According to evGW0@r²SCAN, SiH₂Br₂ in No. 15 has a computed band gap of 7.96 eV.
At the HSE06 level, In₂GaS in No. 63 shows a computed band gap of 0.00 eV.
At the PBEsol level, CrB2 in R-3m (-1.2% biaxial strain in the (10-10) plane) shows a computed band gap of 0.00 eV. When unstrained CrB2 (P6/mmm) is measured, the band gap is 0 eV (a metal, no gap).
At the HSE06 level, Fe3Pt2Pd5 in P4/mmm shows a computed band gap of 0.00 eV.